Calculated properties

NaBe4As3 (space group R-3m), neutral Be vacancy (4-fold site), 32-atom simulation cell
functional: HSE06 hybrid DFT
calculated electronic gap between occupied and empty levels: 0.000 eV

CdGaSbS (space group R3m), Ge atom occupying a Ga lattice site, 1 out of 7
functional: DFT-LDA
calculated electronic gap between occupied and empty levels: 0.000 eV

Ag4Br3I (space group I-42m), neutral I vacancy, 32-atom simulation cell
functional: GGA-PBEsol
calculated electronic gap between occupied and empty levels: 0.000 eV

Ba2PoMnO6 (space group Fm-3m), neutral interstitial Mn, 40-atom simulation cell
functional: AM05+U
remark: not the ground state
calculated electronic gap between occupied and empty levels: 0.000 eV